DFT results

Compound  Space group  System  Theory  Remark  Result
monoclinic La2NiAgZn(0 0 1)  P21/m, no. 11  20.7 Å film  r²SCAN+rVV10  -  electronic DOS in a window of about ±0.2 eV centered on the Fermi energy 0.710 states/eV per atom
MoAl  -  (100)-oriented slab, about 8 Å thick  vdW-DF-cx  -  electronic DOS in a window of about ±0.2 eV centered on the Fermi energy 0.880 states/eV per atom
Pd2Ge3  Pnma  (001) surface, 9.5 Å film  HSE06  -  electronic DOS in a window of about ±0.2 eV centered on the Fermi energy 0.224 states/eV per atom
MgGa2Al2  I4/mmm  -  r²SCAN+SOC  -  electronic DOS in a window of about ±0.2 eV centered on the Fermi energy 0.265 states/eV per atom
trigonal Rh2Co3Ni  P3m1, no. 156  -  rev-vdW-DF2  -  electronic DOS in a window of about ±0.2 eV centered on the Fermi energy 1.238 states/eV per atom; spin polarization near the Fermi level -21.15 %; maximum spin magnetic moment on a single atom 1.698 μ_B
monoclinic La2WMoC3(0 1 0)  Cm, no. 8  8.5 Å film  r2SCAN  -  electronic DOS in a window of about ±0.2 eV centered on the Fermi energy 0.468 states/eV per atom
tetragonal Co2ZnAl3(1 0 1)  P4/mmm, no. 123  5.5 Å film  TASK  -  electronic DOS in a window of about ±0.2 eV centered on the Fermi energy 0.356 states/eV per atom; spin polarization near the Fermi level 5.05 %; maximum spin magnetic moment on a single atom 1.500 μ_B
MnAg3S4  I-42m  (100) surface, 11.2 Å film  r2SCAN  -  electronic DOS in a window of about ±0.2 eV centered on the Fermi energy 0.300 states/eV per atom; spin polarization near the Fermi level 87.32 %; maximum spin magnetic moment on a single atom 2.999 μ_B
rhombohedral lanthanum dibromide (LaBr2)  R3m, no. 160  -  PBEsol+D3(BJ)  -  electronic DOS in a window of about ±0.2 eV centered on the Fermi energy 1.450 states/eV per atom; mean Fermi velocity ⟨vF⟩ 1.152 10⁵ m/s
CaAuInGa  C2/m  (110) surface, 8.2 Å film  HSE06  doubtful  electronic DOS in a window of about ±0.2 eV centered on the Fermi energy 0.359 states/eV per atom
rhombohedral Ag6Cu(10-11)  R-3, no. 148  14.2 Å film  r2SCAN  -  electronic DOS in a window of about ±0.2 eV centered on the Fermi energy 0.291 states/eV per atom
IrPtGe2  P21/m  (001) surface, 12.4 Å film  BEEF-vdW  -  electronic DOS in a window of about ±0.2 eV centered on the Fermi energy 0.391 states/eV per atom